{"formula": "V64NiAl31C32", "sg": "P-6m2", "xc": "DFT (r2SCAN)", "calculated VBM–CBM gap [eV]": 0.00}
{"formula": "CN", "sg": "R-3m", "xc": "hybrid DFT (HSE06)", "calculated VBM–CBM gap [eV]": 3.02}
{"formula": "monoclinic RuZnO4", "sg": "P2/c", "xc": "hybrid DFT (HSE06)", "calculated VBM–CBM gap [eV]": 1.18}
{"formula": "orthorhombic MgCs2Br4", "sg": "Pnma", "xc": "DD-RSH-CAM with spin-orbit coupling", "calculated VBM–CBM gap [eV]": 7.37}